Calculated properties

Formula; Space group; Theory; Calculated band gap [eV]; measured
HgS; I-43m, cubic; HSE06; 1.08; HgS (α (trigonal)): band gap 2.0 eV
C8H8Cl2N2; P21/c, monoclinic; HSE06; 4.28; -
Ca3Zr2O7; Cmcm; HSE06; 5.04; -
LiBa2AuSb2; P-6m2, hexagonal; r2SCAN+rVV10; 0.00; -
Rb3CrV2O8; P-3m1, trigonal; HSE06; 4.05; -
NaSH; P21/m; HSE06; 4.42; -
Ag2PHSe4; P1; r2SCAN; 1.39; -
LuRuGa2; P21/m; r2SCAN; 0.00; -